Simulation summary

Task: estimate the DFT-PBEsol result for Mn4Pt2CuAg [C222, No. 21] (+3% equibiaxial strain in (001), other strain components zero).
Answer: average DOS within approximately ±0.2 eV of the Fermi level 0.429 states/eV per atom, spin polarization near the Fermi level -4.46 %, maximum spin magnetic moment on a single atom 3.629 μ_B, energy relative to the unstrained structure 26.88 meV per atom and ⟨σ∥⟩ (tension positive) 9.652 GPa